Simulation summary

DFT-PBEsol gives a sheet of Zr4N4Cl3Br (remark: doubtful) an E_vac − E_VBM of 6.50 eV.